{"formula": "transition state of the gas-phase oxidative addition Rh(C2H4)2(acac) + HI → RhH(C2H4)2(acac)I", "case": "singlet path; acac: acetylacetonate", "xc": "ωB97X-D3(BJ)", "breaking I–H bond length [Å]": 1.94, "Mayer bond order (MBO) of the I–H bond being broken": 0.41, "length of the developing rhodium–iodine bond [Å]": 2.81, "Mayer bond order (MBO) of the Rh–I bond being formed": 0.64, "length of the developing rhodium–hydrogen bond [Å]": 1.61, "Mayer bond order (MBO) of the Rh–H bond being formed": 0.52}